According to HSE06, CaSi2 (calcium disilicide) (P6/mmm, #191) (lattice fixed to that of BaSi2) has a minimum optical phonon frequency ω_min at the Γ point (imaginary modes negative) of -208.4 cm⁻¹. At the r²SCAN level, the Rh-Cu compound RhCu3 (Cmmm, #65) shows an E_f of 0.03 eV per atom.